Simulation summary

Q: What does DFT-r2SCAN give for RuAl (CsCl prototype), Σ5 (310)[001] symmetric tilt GB, S on Al site (replacing Al at the most open boundary site, coverage of one solute atom per 0.84 nm²) (remark: not checked against measurements)?
A: The E_seg relative to a substitutional site in bulk RuAl (negative if bound) is -0.81 eV.